According to r²SCAN, an O atom (bonded to 2 In, 1 Ga and 1 Zn at 1.92 to 2.28 Å) in melt-quenched amorphous InGaZnO4 (quench rate 270 K/ps) (pristine structure from quench run 8) (remark: such values missed their lab check; a learned potential made the glass) has a ¹⁷O C_Q of 3.05 MHz and a quadrupolar asymmetry parameter η_Q of 0.24.